Calculated properties

Calculations on a surface Ga atom (bonded to 5 O, and to N of the adsorbate; 1.7 Å below the adsorbate-free surface's top heavy atom) beside the adsorbed product of the step O-H* + Zr(NMe2)4 → O-Zr(NMe2)3* + HNMe2 on hydroxylated β-Ga₂O₃(010) surface with 5.8 terminal and 5.8 bridging OH groups per nm² (adsorbed at an areal density of 0.73/nm²) with r2SCAN+rVV10 (remark: the product may have lower forms) yield a distance from Ga to its nearest bonded O neighbour of 1.92 Å, a Ga-O bond length (max) of 2.13 Å and a bond length between surface Ga and adsorbate N of 2.04 Å.